{"formula": "amorphous HfO2 bearing 6.7 OH groups per square nanometer", "case": "surface O atom (bonded to 2 H and Hf; donating an H bond to O; 3.0 Å below the adsorbate-free surface's top heavy atom) beside reacted SiBr4 (split into Br3Si (on O) and Br (on Hf)), surface concentration Γ = 0.84 nm⁻²", "xc": "PBEsol ΔSCF on r2SCAN+rVV10 geometries", "remark": "its lab check passed, but had no case like this; one small patch, and a learned potential made the glass; other products may be lower", "O 1s core-level binding energy (CLBE, from the surface's pre-adsorption vacuum level, aligned to one measured peak) [eV]": 537.24, "O 1s binding energy shift relative to the substrate peak [eV]": 2.73}